{"compound": "AlN", "system": "substitutional C on the N site neighboring substitutional Mg on the Al site, charge 0, spin 1, about Cs symmetry, nucleus: N with 4 Al at 1.89 to 1.90 Å, 2.94 Å from the atom with the most spin", "method": "HSE06", "remark": "the ground state is unsure", "atomic p spin population ρ_p (PAW sphere) [electrons]": 0.029}
{"compound": "monoclinic O₂Zr", "space_group": "P2₁/c, #14", "system": "substitutional Pt on the Zr site, charge -1, spin 1/2, about C1 symmetry, nucleus: O with 3 Zr at 2.08 to 2.19 Å and 1 Pt at 2.29 Å, 2.29 Å from the atom with the most spin", "method": "HSE06", "remark": "this charge is never the stable one", "atomic p spin population ρ_p (PAW sphere) [electrons]": 0.081}
{"compound": "corundum (Al₂O₃)", "system": "substitutional Os on the Al site, charge +1, spin 1, about C1 symmetry, nucleus: O with 3 Al at 1.85 to 2.00 Å and 1 Os at 1.98 Å, 1.98 Å from the atom with the most spin", "method": "HSE06", "remark": "not fully relaxed", "atomic p spin population ρ_p (PAW sphere) [electrons]": 0.041}
{"compound": "ferroelectric orthorhombic HfO₂", "system": "substitutional N on the O site neighboring substitutional Ti on the Hf site, charge 0, spin 1/2, on the O site with 3 Hf at a mean 2.10 Å, about C1 symmetry, nucleus: N with 1 Ti at 1.94 Å and 2 Hf at 2.26 Å, part of the defect and with the most spin", "method": "HSE06", "remark": "this charge is never the stable one; the electron may be partly the host's own", "atomic p spin population ρ_p (PAW sphere) [electrons]": 0.535}
{"compound": "β-Ga₂O₃", "system": "substitutional K on the Ga site, charge +2, spin 2, on the Ga site with 4 O at a mean 1.84 Å, about C1 symmetry, nucleus: O with 3 Ga at 2.00 to 2.04 Å and 1 K at 2.26 Å, 3.79 Å from the atom with the most spin", "method": "HSE06", "remark": "a lower, rearranged state exists; the ground state is unsure", "atomic p spin population ρ_p (PAW sphere) [electrons]": 0.656}
{"compound": "MgO", "system": "substitutional N on the O site neighboring substitutional Na on the Mg site, charge +3, spin 1/2, about C1 symmetry, nucleus: N with 2 O at 1.36 to 1.37 Å, 3 Mg at 1.96 to 2.35 Å and 1 Na at 2.31 Å, part of the defect and with the most spin", "method": "HSE06", "atomic p spin population ρ_p (PAW sphere) [electrons]": 0.426}